Simulation summary

Formula	Case	Method	Remark	C_Q (e²qQ/h) of ⁷¹Ga [MHz]
a-InGaZnO4 model prepared by cooling at 3 K/ps	Ga atom (bonded to 4 O; 1.83 Å from the defect) at an O vacancy holding one H (charge +1; as H on metal; the missing O was bonded to 2 Ga and 1 Zn; nearest metals Ga at 1.8 Å, Ga at 2.0 Å, Zn at 2.7 Å, Zn at 2.9 Å and Zn at 3.2 Å)	LAK on r2SCAN geometries	such values missed their lab check; a learned potential made the glass	26.7